Computed values

calcium rhodium germanide Ca4RhGe (C2/c) by DFT-r2SCAN => net magnetization 0.1 μB/atom
HfNi7As2 (I4/mmm) by DFT-r2SCAN => net magnetization 0.1 μB/atom